Computed values

compound	space group	theory	result
tetragonal Sc₂O₂ICl	P4mm	r²SCAN+D4, averaged at 300 K	⟨mh*⟩ 0.59 m_e
trigonal CuSbSe₂	P3m1	r²SCAN, averaged at 300 K	⟨mh*⟩ 0.44 m_e
alpha-quartz SiO₂	-	r²SCAN, averaged at 300 K	⟨mh*⟩ 4.84 m_e
trigonal GaTeI	P-3m1	r²SCAN+D4, averaged at 300 K	⟨mh*⟩ 2.26 m_e
monoclinic KLaSiSe₄	P2₁	r²SCAN+rVV10, averaged at 300 K	⟨mh*⟩ 0.70 m_e
trigonal KLiAl₂Sb₂	P3m1	r²SCAN, averaged at 300 K	⟨mh*⟩ 0.38 m_e
Sb2O3	Iba2	r²SCAN, averaged at 300 K	⟨mh*⟩ 1.20 m_e
rhombohedral HgGe(BO₃)₂	R-3	r²SCAN, averaged at 300 K	⟨mh*⟩ 2.15 m_e
tetragonal NaMgSb	P4/nmm	r²SCAN, averaged at 300 K	⟨mh*⟩ 0.47 m_e
rhombohedral (H₃O)Ge₂HBr₂	R3m	r²SCAN+rVV10, averaged at 300 K	⟨mh*⟩ 0.57 m_e
orthorhombic InGaS₃	Cmc2₁	r²SCAN+rVV10, averaged at 300 K	⟨mh*⟩ 1.00 m_e
CuInP2Se6	R3	a calculation of effective masses (r²SCAN on HSE06+D3's structure, without spin-orbit coupling)	⟨mh*⟩ 1.09 m_e; conduction-band density of states effective mass 0.39 m_e; electron effective mass in the lightest direction 0.16 m_e; largest principal value of the conduction-band effective mass tensor 1.81 m_e; vertical energy gap from the conduction band edge to the next band up 1.03 eV; DOS effective mass md* for holes 2.11 m_e